DFT results

Compound, Symmetry, Functional, "Signed inversion gap at the r2SCAN level (positive if normal, negative if inverted) [eV]"
SrCa3Pb2Sn2Po6Te2, Fmmm, r2SCAN with spin-orbit coupling, -0.55